r²SCAN predicts that a missing Hf atom next to an interstitial Li atom in m-HfO<sub>2</sub> (remark: the host may rearrange around v_Hf–Li_i(0)) has a metastable acceptor level (0/-) above E<sub>v</sub> of 0.74 eV.